AgCd$_2$AlTe$_4$ (1 1 0) surface (I$\bar{4}$2m, No. 121); band alignment (HSE06, as a correction to r2SCAN+rVV10); limiting overpotential available for splitting neutral water on the most stable crystal face at the HSE06 level 0.29 eV